Calculated properties

indium arsenide in F-43m, #216 (uniaxial deformation normal to the (110) planes, Poisson effect suppressed) was studied in r2SCAN, where its strain energy (at 1.2% tensile strain) equals 1.3 meV/atom, its strain energy (at 3% tensile strain) equals 7.8 meV/atom, its strain energy (at 6% tensile strain) equals 29.6 meV/atom, its strain energy (at 9% tensile strain) equals 63.1 meV/atom, its strain energy (at 12% tensile strain) equals 105.8 meV/atom and its strain energy (at 15% tensile strain) equals 155.8 meV/atom.
The band of the Hf-N stretch of N bonded to two C and Hf (mixed with the rock of CH3 bonded to N; 2 modes per cell) at the reacting site after the step N-H* + Hf(NMe2)4 → N-Hf(NMe2)3* + HNMe2 on (10-10) face of beta-Si3N4 carrying 4.5 NH2 sites and 4.5 NH sites per nm² (1.3 nm² per periodic cell) was studied in PBEsol (remark: not checked against measurements; the product may have lower forms; less sure, as it couples to atoms that were held), where its infrared intensity (per cell, field normal to the surface) equals 11 km/mol.
Within optB88-vdW//rev-vdW-DF2, the reaction Ru(acac)2(CO)2* + H* → Ru(acac)(CO)2* + Hacac* on Ru(10-15) (Hacac: acetylacetone (enol), acac: acetylacetonate) (remark: this method puts whole depositions too far uphill) is found to have a reaction energy (each species adsorbed separately) of -1.89 eV.
Within PBEsol, 3-atom Ta cluster on H-passivated Si(111) with one H per surface Si atom (most stable isomer identified, with any surface reaction) (remark: the same calculation in r2SCAN+rVV10 missed its lab check; it reacts with the surface, and a lower structure may well be missing) is found to have a binding energy per atom against isolated adatoms (positive if bound) of 1.12 eV.
Cl at the Σ9 (114)[1-10] symmetric tilt grain boundary in fcc Rh (substituted for Rh, areal solute concentration 3.26 atoms/nm²) was studied in PBEsol + Landauer transport (remark: the same calculation in r2SCAN missed its lab check on pure metals' clean boundaries; the solute changed the boundary's structure; may not be converged; the boundary changed form in its last relaxation), where its specific resistance added to the clean boundary's equals 0.11 fΩ m², its specific resistance equals 0.529 fΩ m², its mean electron reflection probability equals 55.5 % and its Landauer conductance per area equals 1.048 ×10¹⁵ S/m².
the reaction cyclo[CCCHCHCHCH]* → cyclo[CCCCHCHCH]* + H* on Si-terminated tetragonal WSi2(112) precovered with 14.5 Si per nm² (slab cell with a surface area of 1.24 nm²) was studied in rev-vdW-DF2 (remark: the barrier may be far too high, as the path may not begin at the reactant's lowest pose; the surface itself rearranges; the search may have missed a lower arrangement of the layer), where its C-H distance in the transition state (breaking bond) equals 1.60 Å, its magnitude of the transition state's imaginary frequency (rigid slab) equals 805 cm-1, its net Bader charge on the adsorbate in the transition state equals -2.49 e and its zero-point correction to the forward barrier equals -0.21 eV.
The band of the O-H stretch of hydrogen-bonded OH bonded to Si (the higher in wavenumber of 2 such; one mode per cell) at the reacting site before the step O-Mo(NMe2)3* → O-MoH(NMe2)2* + MeN=CH2 (earlier: Mo(NMe2)4 binds at O-H and loses NMe2 as HNMe2) on α-cristobalite SiO2(101) with 4.9 single silanols per nm² (1.6 nm² cell) was studied in r²SCAN+rVV10, where its mean length of the stretching bonds equals 0.976 Å, its Cartesian force constant between the bond's two atoms (along the bond) equals 43.5 eV/Å² and its hydrogen-bond length from H to O equals 2.04 Å.
Within optB88-vdW//rev-vdW-DF2, the reaction Ir(cod)(Cp)* + O* → Ir(Cp)* + cyclo[CH(O)CH2CH2CHCHCH2CH2CH]* on Ir(100) (cod: 1,5-cyclooctadiene) (remark: this method puts whole depositions too far uphill) is found to have a reaction energy (each species adsorbed separately) of -2.72 eV.
Within PBEsol, a perovskite cell of 8 SrZrO3 units with co-substitution of 1 Zr by Mg and 2 Sr by La (stress-free P1 structure, lowest-energy arrangement identified) (remark: not checked against measurements) is found to have a lowest zone-center optical phonon (40-atom cell, no LO-TO splitting) of 63 cm-1 and a highest zone-center optical phonon (40-atom cell, no LO-TO splitting) of 762 cm-1.
Within r²SCAN+rVV10, wurtzite AlN with Mg on 8.33% of the cation sites and Hf on 8.33% of the cation sites ((0001) film at -2% biaxial strain, one quasi-random Al40Mg4Hf4N48 cell, uniform polarization reversal through the layered hexagonal structure) (remark: not checked against measurements) is found to have a switching barrier of 476.8 meV per formula unit, an energy of the reversed state relative to the start, with the dopants left in place of 6.2 meV per formula unit and a spontaneous polarization (half the charge switched along c) of 135.3 μC/cm².
One He atom in amorphous-phase In2O3 (most stable site in a single supercell, center 2.18 Å from the nearest unperturbed host atom, shortest guest–host distance d(He–O) = 2.28 Å) was studied in rev-vdW-DF2 on r²SCAN+rVV10 geometries (remark: not checked against measurements; a learned potential made the glass), where its solution energy (from the free gas, negative if bound) equals 0.56 eV.
the aqueous cleavage of the Si-O bond of Si(C(CH3)3)(CH3)2-OSiH3 (a cluster model of a silylated oxide or low-k film) by HF2⁻ (direct reaction in 1 M etchant without forming an adduct, 3 extra explicit solvent waters) was studied in LC-ωPBE-D3(BJ)/SMD//B3LYP-D4 (remark: this method missed its lab check), where its Gibbs energy barrier at 25 °C (largest rise from the reactants or any minimum reached first) equals 107.8 kJ/mol and its log10 of the Eyring rate per bond in s⁻¹ (25 °C, 1 mol/L of etchant) equals -6.1.
The reaction H2O(g) → OH* + H* (dissociative adsorption) at the two atoms of one dimer (bare C and bare C) on otherwise H-covered diamond(001)-2×1 (in-plane supercell area 1.01 nm²) was studied in HSE06-D3(BJ)//r²SCAN+rVV10 (remark: r2SCAN+rVV10 missed its lab check on barriers), where its activation barrier (from the adsorbed state) equals 1.01 eV, its transition-state energy (relative to the separated reactants) equals 0.69 eV and its reverse barrier equals 3.76 eV.
A pair made of substitutional Mg on the Hf site and substitutional C on the O site in monoclinic hafnia in P2_1/c, #14 (charge -1, spin 1/2, on the O site with 3 Hf at a mean 2.08 Å, about C1 symmetry, nucleus: Hf with 7 O at 2.03 to 2.23 Å, 3.08 Å from the atom with the most spin) was studied in DD-PBE0 on HSE06 geometries (remark: this charge is never the stable one; the isotropic part lacks core polarization), where its isotropic ¹⁷⁷Hf hyperfine coupling a equals 33.4 MHz and its axial ¹⁷⁷Hf hyperfine coupling b (A∥ = a + 2b) equals 1.91 MHz.
Within r²SCAN+rVV10, a substrate-free Hf0.5Zr0.5O2 film 6 cation layers thick, cut parallel to the (-111) plane of the monoclinic P21/c crystal (Hf/Zr alternating planes, non-passivated, 1 Ba_Hf and 1 V_O in each 44 Å² cell, dopants placed in the second cation layer) (remark: this method missed its lab check) is found to have a segregation energy from the film's middle (negative if favorable) of -0.345 eV per Ba.
An ordered monolayer of the thiol C11H22S (R-SH → RS* + ½ H2, R = undec-10-enyl) on adsorbate-free Ni(111) surface was studied in optB88-vdW on rev-vdW-DF2 geometries (remark: not checked against measurements; a small difference, which magnifies errors), where its reaction energy per added molecule (on going from 3.85 to 4.81 per nm², negative if favourable) equals -2.6 eV and its reaction energy per added molecule (on going from 4.81 to 5.50 per nm², negative if favourable) equals -3.4 eV.
Within r2SCAN, Cl at the Ir(111)/TaN(0001) coincidence interface with N-terminated WC-type TaN (energetically preferred interstitial site, solute coverage of one atom per 1.02 nm², surface unit cells matched 16:13, relative rotation 13.9°, 2.7% and 2.7% strain on TaN) (remark: not checked against measurements; an idealized interface, with no sites tried inside the TaN) is found to have a segregation energy from a substitutional site in bulk Ir (negative if bound) of -2.98 eV.
Within RPBE//r²SCAN+rVV10, the reaction Ti(HCOO)* + F* + HCOOH(g) → Ti(HCOO)2* + HF(g) at a top Ti atom (originally bonded to 4 O and 2 F) on (101) facet of anatase TiO2, fluorinated with 10.3 F per nm² (1.16 nm² slab cell) (remark: not checked against measurements) is found to have a reaction energy of the ligand's uptake of 0.71 eV.
Within LAK on r²SCAN geometries, an O atom (of a hydroxyl; neighbours In at 2.10 Å (which has 6 O), Zn at 2.11 Å (4 O), Zn at 2.43 Å (5 O); H at 0.968 Å; 0.97 Å from the defect) at interstitial H (charge +1; as a hydroxyl; nearest metals Zn at 2.5 Å, In at 2.6 Å, Zn at 2.6 Å, Zn at 2.6 Å and In at 3.0 Å) in a-In-Zn-O (cation ratio In:Zn = 1:2) (remark: such values missed their lab check; a learned potential made the glass; includes a lasting rearrangement of the glass) is found to have a quadrupole coupling C_Q of ¹⁷O of -6.90 MHz and a field-gradient asymmetry η of 0.37.
Si substituting for W in amorphous W36Si14N50 (unweighted average over sites) was studied in RPBE on r²SCAN geometries (remark: not checked against measurements; a learned potential made the glass; some hops don't start from their lowest state; some hops end in hardly any well; sites were chosen for an easy hop of the host's atom), where its activation energy of the vacancy hop relative to W's own (barrier difference less binding) equals -0.57 eV.
Within harmonic transition-state theory on r²SCAN+rVV10//rev-vdW-DF2, the reaction Si2Cl6* → 2 SiCl3* on Si-terminated tetragonal MoSi2(112) precovered with 3.2 N(CH3)2 per nm² (slab cell with a surface area of 1.24 nm²) (remark: the same calculation in rev-vdW-DF2 missed its lab check on clean surfaces' barriers; DFT didn't follow the whole path; may be too fast, as any rise to the separated fragments isn't counted; further bonds break past the saddle) is found to have a log10 of the forward rate constant in s⁻¹ (200 °C) of -9.5, a log10 of the forward rate constant in s⁻¹ (300 °C) of -5.9, a log10 of the forward rate constant in s⁻¹ (400 °C) of -3.3 and a log10 of the reaction probability per collision from the gas (300 °C, if the layer doesn't block it) of -17.9.
gaseous ReCl3 (name: rhenium trichloride) was studied in G0W0@ωB97X-D3(BJ)//ωB97X-D3(BJ) (remark: not checked against measurements), where its binding energy of occupied level 13 (counted from the highest, with levels of like energy grouped) equals 14.3 eV, its binding energy of occupied level 14 (counted from the highest, with levels of like energy grouped) equals 14.6 eV, its binding energy of occupied level 15 (counted from the highest, with levels of like energy grouped) equals 15.1 eV, its binding energy of occupied level 16 (counted from the highest, with levels of like energy grouped) equals 25.0 eV and its binding energy of occupied level 17 (counted from the highest, with levels of like energy grouped) equals 25.4 eV.
Br at an interstitial site in zinc oxide (in the lowest-energy configuration along its migration path) was studied in r2SCAN (remark: a rival form or path lies close; not checked against measurements), where its relaxation volume (charge -1, Fermi level at the valence band top) equals 23.5 Å³ and its relaxation volume (charge -1, Fermi level at the conduction band bottom) equals 21.8 Å³.
Within PBEsol, polar orthorhombic (Pca21) HfO2 with La on 9.38% of the cation sites and V on 9.38% of the cation sites (zero pressure, one Hf26La3V3O64 SQS) (remark: the polar phase is strongly distorted) is found to have a mean static permittivity (at fixed strain) of 30.7, a static permittivity along the long axis a (at fixed strain) of 24.2, a static permittivity along b (at fixed strain) of 31.5 and a static permittivity along the polar axis c (at fixed strain) of 36.3.
Within HSE06, a pair made of a missing O atom and substitutional Cl on the O site in rhombohedral LAO in R-3c, #167 (in the lowest-energy configuration along its migration path) (remark: rough, as the host's stress is far from linear; the pair may not be bound; a rival form or path lies close; not checked against measurements) is found to have a relaxation volume (charge +3, Fermi level at the valence band top) of 16.6 Å³ and a relaxation volume (charge +3, Fermi level at the conduction band bottom) of 12.2 Å³.
Within r2SCAN, a Ga atom (bonded to 4 O; 3.24 Å from the defect) at an O vacancy holding two H (charge 0; as two H on metals; the missing O was bonded to 1 Ga and 2 Zn; nearest metals Ga at 1.9 Å, Zn at 1.9 Å, Zn at 2.1 Å, Zn at 3.1 Å and Ga at 3.3 Å) in amorphous 1:1:2 indium-gallium-zinc oxide (remark: such values missed their lab check; a learned potential made the glass) is found to have a quadrupole coupling C_Q of ⁷¹Ga of -6.9 MHz and a field-gradient asymmetry η of 0.12.
The etch reaction LaCl3(s) + 2 C2H6(g) → LaCl(C2H5)2(g) + 2 HCl(g) of bulk solid LaCl3 in P63/m was studied in RPBE//r²SCAN+rVV10 (remark: only r2SCAN+rVV10 has a lab check's verdict), where its overall reaction energy per atom removed equals 6.80 eV.
A pair made of substitutional Si on the Hf site and substitutional N on the O site in HZO in Pc, #7 (polar orthorhombic phase, Hf and Zr in alternate (001) planes, charge +2, spin 1/2, on the O site with 2 Hf and 2 Zr at a mean 2.19 Å, about C1 symmetry, nucleus: O with 1 Hf at 2.05 Å and 2 Zr at 2.05 to 2.13 Å, 2.87 Å from the atom with the most spin) was studied in PBEsol on HSE06 geometries, where its isotropic ¹⁷O hyperfine coupling a equals -3.33 MHz, its axial ¹⁷O hyperfine coupling b (A∥ = a + 2b) equals -1.43 MHz, its quadrupole coupling eQVzz/h of ¹⁷O equals 1.20 MHz and its net spin on the atom (in its Voronoi cell) equals 0.008 electrons.
the reactant complex of the gas-phase protolysis NbH3Cp2 + HI → NbH2Cp2I + H2 (singlet spin state) was studied in r²SCAN-D4//ωB97X-D3(BJ) (remark: not checked against measurements), where its enthalpy at 298 K relative to the separated reactants equals -31.0 kJ/mol.
Within PBEsol, the band of the bend of SiH bonded to three C (8 modes per cell) at the reacting site after the step Si-H* + Hf(NMe2)4 → Si-Hf(NMe2)3* + HNMe2 on H-terminated 4H-SiC(0001) (one H per surface Si atom) (1.0 nm² per periodic cell) (remark: not checked against measurements; the product may have lower forms; less sure, as it couples to atoms that were held) is found to have an infrared intensity (per cell, field normal to the surface) of 1.0 km/mol.
The etch step (*Ge)(*Si)(*SiH)GeF + HF(g) → (*Si)(*SiH)GeF2 + *GeH (HF breaking the Ge-Ge back bond) on H-covered Si0.5Ge0.5(100) surface (2×1, 1 H on each dimer atom) (at the reacting Ge, whose initial neighbours F, Si, Si and Ge sit at 1.77, 2.40, 2.47 and 2.44 Å, with cleavage of the 2.44 Å bond, lateral cell area 1.22 nm²) was studied in r²SCAN+rVV10 (remark: one random arrangement of the alloy), where its Ge-F distance at the transition state (a bond that the reaction forms) equals 2.00 Å, its Ge-H distance at the transition state (a bond that the reaction forms) equals 1.85 Å, its F-H distance at the transition state (a bond that the reaction breaks) equals 1.14 Å, its Ge-Ge distance at the transition state (a bond that the reaction breaks) equals 2.98 Å and its lower bound on the transition state's imaginary frequency equals 663 cm-1.
interstitial H in amorphous In-Ge oxide (In:Ge = 5:1) (155-atom sample no. 2) was studied in HISS + transition-state theory with r²SCAN prefactors (remark: a learned potential made the glass; the activation energy is too high, to judge by measurements on In-Ga-Zn oxides; corrected for the glass's own relaxation), where its log10 of the defect's diffusivity in cm²/s (charge +1, at 100 °C) equals -20.9, its log10 of the defect's diffusivity in cm²/s (charge +1, at 200 °C) equals -16.9, its log10 of the defect's diffusivity in cm²/s (charge +1, at 300 °C) equals -14.3 and its log10 of the defect's diffusivity in cm²/s (charge +1, at 400 °C) equals -12.5.